compound  symmetry  system  method  remark  surface energy [J/m^2]
Ta$_{2}$TiSiC$_{4}$ (11$\bar{2}$0) surface  P3m1, #156  film thickness 4.9 Å  HISS  doubtful: it includes the strain energy of another functional's geometry  2.09
HfZrN$_{2}$ (010) surface  Pmmn, #59  film thickness 9.0 Å  DFT (r2SCAN)  -  1.69